DFT results

| compound | system | theory | remark | integral adsorption energy per N atom relative to gaseous NH3 − 3/2 H2, negative if exothermic [eV] |
|---|---|---|---|---|
| atomic N overlayer on Ti5Si3(0001) with mixed Si/Ti termination | θ_N = 10.4 atoms/nm² | rev-vdW-DF2 | this method missed its lab check on pure metals; metastable, as a structure with one of the layer's atoms under the surface lies lower | -0.28 |